First-principles data

## C22H40N14S4 [No. 2]
HSE06 hybrid DFT results
calculated band-gap energy: 3.87 eV

## GdErH2Br4 [P-6m2]
HSE06 hybrid DFT results
remark: 4f levels left out
calculated band-gap energy: 4.58 eV

## ZnSrKF6 [No. 74]
HSE06 hybrid DFT results
calculated band-gap energy: 2.02 eV

## Ba8Ga10O5(BO3)12 [P-1]
r2SCAN meta-GGA results
calculated band-gap energy: 4.34 eV

## Sc2Br2Cl [C2/m]
HSE06 hybrid DFT results
calculated band-gap energy: 1.16 eV

## Au5Ba2Sb3 [No. 72]
HSE06 hybrid DFT results
calculated band-gap energy: 0.00 eV

## InAuRh2Sc4 [No. 166]
r2SCAN meta-GGA results
calculated band-gap energy: 0.00 eV

## ZrNb3O6 [R-3]
HSE06 hybrid DFT results
calculated band-gap energy: 1.94 eV

## cubic La2O3 [No. 206]
HSE06 hybrid DFT results
calculated band-gap energy: 4.92 eV
measured: La2O3 (C-form, Ia-3): optical gap = 5.6 eV (film, onset of strong absorption, UV absorption edge)

## Rb2ThCl4F2 [C2/m]
HSE06 hybrid DFT results
calculated band-gap energy: 6.32 eV

## La2PbF8 [No. 12]
HSE06 hybrid DFT results
calculated band-gap energy: 6.95 eV

## Ca6Co3ScO12 [C2]
HSE06 hybrid DFT results
calculated band-gap energy: 2.75 eV

## TaCrCo [Imma]
r2SCAN meta-GGA results
calculated band-gap energy: 0.00 eV

## Pt7Ni4 [No. 2]
HSE06 hybrid DFT results
calculated band-gap energy: 0.00 eV

## Ba5P8 [No. 12]
HSE06 hybrid DFT results
calculated band-gap energy: 1.47 eV

## BiGaPd2Zr2 [No. 122]
HSE06 hybrid DFT results
calculated band-gap energy: 0.65 eV

## LiBC2O4F2 [No. 63]
GW (G₀W₀@r²SCAN) results
calculated band-gap energy: 8.41 eV

## Zn2NiSr [No. 63]
r2SCAN meta-GGA results
calculated band-gap energy: 0.00 eV

## CoTi3C [No. 63]
r2SCAN meta-GGA results
calculated band-gap energy: 0.00 eV

## Zn3Au2Cu [No. 65]
r2SCAN meta-GGA results
calculated band-gap energy: 0.00 eV

## UIBr6 [No. 12]
r²SCAN+rVV10 results
calculated band-gap energy: 1.31 eV

## Co4Zr3Mg [No. 166]
r2SCAN meta-GGA results
calculated band-gap energy: 0.00 eV

## Sn2Mn3CuS8 [No. 160]
HSE06 hybrid DFT results
calculated band-gap energy: 0.00 eV

## GdTlNa2O4 [No. 69]
r2SCAN meta-GGA results
calculated band-gap energy: 1.25 eV

## Y5As2O10Cl [C2/m]
HSE06 hybrid DFT results
calculated band-gap energy: 4.33 eV

## NaSr3TaS6 [R-3c]
HSE06 hybrid DFT results
calculated band-gap energy: 2.18 eV

## K2BiWO4(PO4) [Ibca]
HSE06 hybrid DFT results
calculated band-gap energy: 5.34 eV

## Ba2PbOs3O12 [Cm]
HSE06 hybrid DFT results
calculated band-gap energy: 0.58 eV

## KErSnBr6 [P312]
r²SCAN+rVV10 results
remark: 4f levels left out
calculated band-gap energy: 3.77 eV

## Pt2Ni [No. 6]
HSE06 hybrid DFT results
calculated band-gap energy: 0.00 eV

## ZrFeCoAl [F-43m]
r2SCAN meta-GGA results
calculated band-gap energy: 0.00 eV

## ordered Rb1.5Na0.5AuBi [No. 6]
HSE06 hybrid DFT results
calculated band-gap energy: 1.07 eV